Calculated properties

compound & space group & system & functional & remark & result \\
\hline
magnesium iridium antimonide (Mg$_{2}$Ir$_{3}$Sb) & - & thin film exposing the (10$\bar{1}$0) face, thickness ≈ 8 Å, indices referred to the ordered cell, Zn substituted for the outermost Mg & LDA & - & N(E) within ~0.2 eV of E$_{F}$ 0.635 states/eV per atom \\
tetragonal barium iridium rhodium silicide (BaIrRhSi$_{2}$) & #119 & (100) face, 8.2-Å-thick slab & r2SCAN & - & N(E) within ~0.2 eV of E$_{F}$ 0.433 states/eV per atom \\
tetragonal CoNi$_{2}$Cu intermetallic & #139 & - & WC & - & N(E) within ~0.2 eV of E$_{F}$ 1.116 states/eV per atom; average v$_{F}$ 2.581 10⁵ m/s; degree of spin polarisation around E$_{F}$ -69.73 %; maximum local spin moment 1.680 μ_B \\
monoclinic ordered Sn$_{0.4}$Si$_{0.2}$Ge$_{0.4}$(010) & #12 & 7.6-Å-thick slab & OFR2 & - & N(E) within ~0.2 eV of E$_{F}$ 0.500 states/eV per atom \\
tetragonal TiV$_{3}$ intermetallic & #129 & - & MS-B86bl & - & N(E) within ~0.2 eV of E$_{F}$ 1.717 states/eV per atom \\
tetragonal CaSc$_{4}$Ga$_{5}$ intermetallic & #123 & (110) face, 4.8-Å-thick slab & r2SCAN & - & N(E) within ~0.2 eV of E$_{F}$ 0.594 states/eV per atom \\
tetragonal NbMo intermetallic & #129 & - & vdW-DF3-opt2 & - & N(E) within ~0.2 eV of E$_{F}$ 0.645 states/eV per atom \\
orthorhombic Ag$_{2}$SbS$_{3}$ & #44 & - & LDA & doubtful: the cell's symmetry or starting geometry may have kept it from a lower structure & N(E) within ~0.2 eV of E$_{F}$ 0.263 states/eV per atom \\
tetragonal barium iridium nickel silicide (BaIrNiSi$_{2}$) & #119 & - & PBEsol & - & N(E) within ~0.2 eV of E$_{F}$ 0.565 states/eV per atom; isotropic shear modulus μ (Hill approximation) 34.35 GPa; polycrystalline Young's modulus (Hill) 88.51 GPa; C$_{11}$ 140.4 GPa; C$_{12}$ 35.53 GPa; C$_{13}$ 61.75 GPa \\
TaAs2 & - & (101) film, about 10 Å thick, with Ge for the outermost As & N12 & - & N(E) within ~0.2 eV of E$_{F}$ 0.411 states/eV per atom \\
tetragonal scandium niobium silicide (ScNb$_{2}$Si$_{2}$) & #127 & (100) face, 10.3-Å-thick slab & r2SCAN & - & N(E) within ~0.2 eV of E$_{F}$ 0.761 states/eV per atom \\
HfFe4Ge2 & P42/mnm & (100) surface, 3.5 Å film & HSE06 & - & N(E) within ~0.2 eV of E$_{F}$ 0.344 states/eV per atom; degree of spin polarisation around E$_{F}$ -4.48 %; maximum local spin moment 3.129 μ_B \\
monoclinic BaPdIn intermetallic & #12 & (001) face, 11.4-Å-thick slab & r2SCAN+rVV10 & - & N(E) within ~0.2 eV of E$_{F}$ 0.572 states/eV per atom \\
hexagonal Zr$_{3}$PtPd$_{2}$Zn$_{3}$ intermetallic & #189 & - & PBEsol & - & N(E) within ~0.2 eV of E$_{F}$ 0.699 states/eV per atom \\
orthorhombic rubidium uranium gold telluride (RbUAuTe$_{3}$) & #63 & (110) face, 12.5-Å-thick slab & LDA & - & N(E) within ~0.2 eV of E$_{F}$ 1.638 states/eV per atom; degree of spin polarisation around E$_{F}$ 100 %; maximum local spin moment 2.061 μ_B \\
monoclinic titanium niobium silicide (TiNbSi$_{4}$) & #12 & (001) face, 14.3-Å-thick slab & MS-PBEl & - & N(E) within ~0.2 eV of E$_{F}$ 0.445 states/eV per atom \\
monoclinic RuCoNi intermetallic & #12 & (100) face, 10.5-Å-thick slab & r2SCAN & - & N(E) within ~0.2 eV of E$_{F}$ 1.114 states/eV per atom; degree of spin polarisation around E$_{F}$ -5.31 %; maximum local spin moment 2.059 μ_B \\
Mg$_{4}$CuZn intermetallic & - & thin film exposing the (100) face, roughly 13 angstroms thick & PBEsol+D3(BJ) & - & N(E) within ~0.2 eV of E$_{F}$ 0.429 states/eV per atom \\
hexagonal MoNi$_{3}$ intermetallic & #194 & - & r2SCAN & - & N(E) within ~0.2 eV of E$_{F}$ 0.966 states/eV per atom \\
cubic cerium nitride (CeN) & #225 & (110) face, 7.1-Å-thick slab & optPBE-vdW & - & N(E) within ~0.2 eV of E$_{F}$ 2.785 states/eV per atom \\
rhombohedral Pt$_{3}$Ni$_{4}$ intermetallic & #160 & (11$\bar{2}$0) face, 5.3-Å-thick slab & r2SCAN & - & N(E) within ~0.2 eV of E$_{F}$ 0.688 states/eV per atom; degree of spin polarisation around E$_{F}$ -41.22 %; maximum local spin moment 1.259 μ_B \\
rhombohedral MgCo$_{4}$Ga$_{3}$ intermetallic & #166 & - & LDA & - & N(E) within ~0.2 eV of E$_{F}$ 0.346 states/eV per atom \\
lithium iron lead oxide (LiFePb$_{2}$O$_{6}$) & - & thin film exposing the (010) face, film thickness ~8 Å, plane indexed on the ordered lattice & BEEF-vdW & not the ground state & N(E) within ~0.2 eV of E$_{F}$ 0.214 states/eV per atom; degree of spin polarisation around E$_{F}$ 13.33 %; maximum local spin moment 3.060 μ_B \\
trigonal titanium platinum silicide (TiPt$_{3}$Si$_{6}$) & #156 & - & PBEsol & - & N(E) within ~0.2 eV of E$_{F}$ 0.406 states/eV per atom; isotropic shear modulus μ (Hill approximation) 49.53 GPa; polycrystalline Young's modulus (Hill) 134.6 GPa; C$_{11}$ 196.7 GPa; C$_{12}$ 140.3 GPa; C$_{13}$ 113.4 GPa \\
Mg3WRh4 & I4/mmm & - & r2SCAN+D3(BJ)-ATM & - & N(E) within ~0.2 eV of E$_{F}$ 0.261 states/eV per atom \\
hexagonal ZrCu$_{3}$ intermetallic & #194 & - & r2SCAN+SOC & - & N(E) within ~0.2 eV of E$_{F}$ 0.693 states/eV per atom \\
tetragonal magnesium scandium selenide (Mg$_{4}$ScSe$_{5}$) & #139 & (001) face, 13.7-Å-thick slab & r2SCAN & - & N(E) within ~0.2 eV of E$_{F}$ 0.261 states/eV per atom \\
BaCaZn & P4/nmm & (110) surface, 10.9 Å film & BEEF-vdW & - & N(E) within ~0.2 eV of E$_{F}$ 1.101 states/eV per atom \\
orthorhombic AgCu$_{3}$ intermetallic & #74 & (001) face, 14.8-Å-thick slab & r2SCAN+D3(BJ)-ATM+SOC & doubtful & N(E) within ~0.2 eV of E$_{F}$ 0.287 states/eV per atom \\
tetragonal MgTa$_{4}$Rh$_{5}$ intermetallic & #123 & - & MS-PBEl & - & N(E) within ~0.2 eV of E$_{F}$ 0.780 states/eV per atom \\
cubic CaYAuSn intermetallic & #216 & (110) face, 12.9-Å-thick slab & HSE06 & - & N(E) within ~0.2 eV of E$_{F}$ 0.264 states/eV per atom \\
ZrNiGe & P63mc & (11-20) surface, 6.1 Å film & PBEsol & - & N(E) within ~0.2 eV of E$_{F}$ 1.115 states/eV per atom \\